First-principles data

At the PBEsol on HSE06+D3(BJ) geometries level, an O vacancy (charge 0; 1.8 Å into the amorphous SiO2 from the interface; nearest its centre are Si at 1.3 Å, Si at 1.6 Å and O at 2.2 Å) in a stack of single-layer MoS₂ with an amorphous SiO₂ overlayer (remark: atoms' shifts narrowly missed their lab check; one small model of the interface) shows an initial-state S 2p binding energy shift due to the defect, for a single atom 3.8 Å from the defect centre of 0.04 eV, an initial-state S 2p binding energy shift due to the defect, for a single atom 4.2 Å from the defect centre of 0.01 eV and an initial-state Si 2p binding energy shift due to the defect, for a single atom 4.2 Å from the defect centre of -0.01 eV. According to PBEsol on HSE06+D3(BJ) geometries, an S vacancy (charge -2; spin moment 2 μB; 1.5 Å into the monolayer MoS2 from the interface; nearest its centre are Mo at 2.3 Å, Mo at 2.4 Å and Mo at 2.5 Å) in a stack of single-layer MoS₂ with an amorphous HfO₂ overlayer (remark: atoms' shifts narrowly missed their lab check; one small model of the interface) has a defect-induced ΔEB(S 2p) (initial state, averaged over 2 atoms 3.2 Å from the defect center) of -0.66 eV, an initial-state O 1s binding energy shift due to the defect, for a single atom 3.4 Å from the defect centre of -0.12 eV, an initial-state Mo 3d binding energy shift due to the defect, for a single atom 3.9 Å from the defect centre of -0.60 eV, an initial-state O 1s binding energy shift due to the defect, for a single atom 3.9 Å from the defect centre of -0.12 eV, an initial-state Mo 3d binding energy shift due to the defect, for a single atom 4.0 Å from the defect centre of -0.60 eV and an initial-state Hf 4f binding energy shift due to the defect, for a single atom 4.0 Å from the defect centre of -0.06 eV.